At the r2SCAN+D3(BJ) level, Bi substituting for Se in 1T-VSe2 (P-3m1) (1 in 18) (remark: doubtful: the cells may differ in a second way, such as a distortion that only some of them made, so their differences needn't come from the stated change) shows a ΔE_sub of 1.14 eV.
According to rev-vdW-DF2, an As_S center (3-fold site) in monoclinic S2Sb2Se (C2/m, no. 12) (sublattice concentration 1/12) (remark: doubtful: it includes the strain energy of another functional's geometry) has a ΔE_sub of 1.23 eV.